Simulation summary

Within DFT-r2SCAN, NiSi2(111) (CaF2 structure type, Si termination) + 1 adsorbed H atom per surface unit of the calculation (termination whose next layer down is (Ni) at a depth of 0.78 Å, periodic surface cell of 151 Å²) is found to have a d(Si–H), mean over bonds between added atoms and substrate of 1.49 Å.

H adatom on MnP-type PdSi(010), one per surface cell (in-plane cell area 137 Å²) was studied in DFT-r2SCAN, where its d(Si–H), mean over bonds between added atoms and substrate equals 1.49 Å.